Computed values

Compound  Symmetry  System  Method  Remark  Result
Rb4ThSe4  P-1  -  DFT-PBEsol  -  volume per atom 39 Å³/atom
tetragonal Rb(001) surface  #139  slab thickness = 5.3 Å  r²SCAN+SOC  doubtful  DOS near E_F (about ±0.2 eV) 1.145 states/eV per atom
monoclinic In4Al3As2Sb5  #8  lead substitutional on indium (Pb_In) (site 3 of 4), 1 out of 12  DFT-r2SCAN  -  substitution energy 1.2 eV
rhombohedral NaYIn2I6  #146  neutral iodine vacancy (V_I) (site 1 of 2), 30-atom simulation cell  DFT-PBEsol  -  calculated widest gap in the density of states around E_F 1.432 eV; calculated gap between the highest occupied and lowest unoccupied levels 0.340 eV
tetragonal La3Ga4Cl  #140  -  r²SCAN+SOC  -  DOS near E_F (about ±0.4 eV) 0.348 states/eV per atom
L12-ordered Au3Cu  -  tantalum substitutional on gold (Ta_Au), 1 out of 24  DFT-r2SCAN  -  substitution energy 0.6 eV
orthorhombic La2Au4AgGa3  #21  tin substitutional on gallium (Sn_Ga) (4-fold site), 1 out of 9  MS0  -  DOS near E_F (about ±0.4 eV) 0.529 states/eV per atom
NaCdSb  P4/nmm  Al substituting for Cd, 1 in 8  optB86b-vdW  -  calculated gap between the highest occupied and lowest unoccupied levels 0.000 eV